Task: estimate the HSE06 on r2SCAN geometries result for an O atom (bonded to 3 In; 2.80 Å from the defect) at an O vacancy holding two H (charge 0; as two H on metals; the missing O was bonded to 2 In and 1 Ga; nearest metals Ga at 1.9 Å, In at 2.0 Å, In at 2.5 Å, Zn at 3.1 Å and Ga at 3.4 Å) in InGaZnO4 (amorphous, quench rate = 3 K/ps) (remark: such values missed their lab check; a learned potential made the glass).
Answer: ¹⁷O QCC (C_Q) 3.89 MHz